Simulation summary

DFT-r2SCAN run on lithium aluminum diselenide (Pna2_1) finished: a-axis hole mass mh,a = 0.72 mₑ, hole effective mass along the b axis = 2.2 mₑ, effective mass of holes in the c direction = 2.5 mₑ
DFT-r2SCAN run on strontium aluminum tantalate (P4/mmm) finished: in-plane (ab) hole effective mass = 0.94 mₑ
r²SCAN+rVV10 run on MnCs2Te2 (Ibam) finished: effective mass of holes in the c direction = 2.9 mₑ, a-axis hole mass mh,a = 3.0 mₑ
r²SCAN+rVV10 run on C17H14O2 (Cc) finished: effective mass of holes in the c direction = 2.6 mₑ, mh* normal to the bc plane = 14 mₑ, hole effective mass along the b axis = 42 mₑ